| crystal | space group | case | functional | result | lab value |
|---|---|---|---|---|---|
| TiRh2In | Fm-3m | - | DFT (PBEsol) | density 10.01 g/cm³; mean distance to the nearest neighbour 2.708 Å; lattice constant a 6.253 Å; mean distance from the Rh site to its 8 nearest neighbours 2.708 Å | - |
| Cu2Sn | I4/mmm | - | DFT (PBEsol) | density 8.944 g/cm³; mean distance to the nearest neighbour 2.603 Å; lattice constant a 3.391 Å; lattice constant c 7.939 Å; mean distance from the Sn site to its 10 nearest neighbours 2.728 Å | - |
| β-lithium aluminide | Fd-3m | biaxially strained by +2% in the (001) plane | DFT (PBEsol) | density 1.756 g/cm³; mean distance to the nearest neighbour 2.753 Å; shortest distance from Al to its first shell of neighbours 2.753 Å; longest distance from Al to its first shell of neighbours 2.753 Å; strain normal to the (001) plane -2.291 % | unstrained LiAl (δ, cubic, Fd-3m): density = 1.725 g/cm³ |
| Al2As3In | P3m1 | - | DFT (PBEsol) | density 4.428 g/cm³; mean distance to the nearest neighbour 2.482 Å; lattice constant a 4.111 Å; lattice constant c 10.08 Å; mean distance from the In site to its 4 nearest neighbours 2.590 Å | - |
| copper niobium sulfide | I-42m | - | DFT (PBEsol) | density 4.712 g/cm³; mean distance to the nearest neighbour 2.268 Å; lattice constant a 5.268 Å; lattice constant c 10.46 Å; mean distance from the Nb site to its 4 nearest neighbours 2.311 Å | - |
| C2MoTa | R3m | - | r2SCAN meta-GGA | density 9.369 g/cm³; mean distance to the nearest neighbour 2.037 Å; lattice constant a 3.365 Å; lattice constant c 16.32 Å; mean distance from the Ta site to its 4 nearest neighbours 2.077 Å | - |
| InGa2N3 | P3m1 | - | DFT (PBEsol) | density 6.454 g/cm³; mean distance to the nearest neighbour 1.968 Å; lattice constant a 3.290 Å; lattice constant c 8.130 Å; mean distance from the Ga site to its 4 nearest neighbours 1.980 Å | - |
| GeHfNi | F-43m | biaxially strained by -2.4% in the (001) plane | DFT (PBEsol) | density 10.96 g/cm³; mean distance to the nearest neighbour 2.481 Å; shortest distance from Ni to its first shell of neighbours 2.481 Å; longest distance from Ni to its first shell of neighbours 2.481 Å; strain normal to the (001) plane 1.927 % | - |
| pyrite-type MgSe2 | Pa-3 | - | DFT (PBEsol) | density 4.568 g/cm³; mean distance to the nearest neighbour 2.492 Å; lattice constant a 6.423 Å; mean distance from the Se site to its 4 nearest neighbours 2.625 Å | - |
| LaLiSi | P63/mmc | - | DFT (PBEsol) | density 4.298 g/cm³; mean distance to the nearest neighbour 2.808 Å; lattice constant a 4.499 Å; lattice constant c 7.667 Å; mean distance from the Li site to its 3 nearest neighbours 2.597 Å | - |
| fluorite calcium fluoride | - | +0.5% axial strain in the [001] direction | DFT (PBEsol) | density 3.236 g/cm³; mean distance to the nearest neighbour 2.352 Å; shortest distance from Ca to its first shell of neighbours 2.352 Å; longest distance from Ca to its first shell of neighbours 2.352 Å; mean transverse strain -0.112 % | unstrained CaF2 (Fm-3m): density = 3.18 g/cm³ (natural) |
| AlBP2 | P3m1 | - | DFT (PBEsol) | density 2.628 g/cm³; mean distance to the nearest neighbour 2.079 Å; lattice constant a 3.486 Å; lattice constant c 5.989 Å; mean distance from the P site to its first shell of neighbours 2.132 Å | - |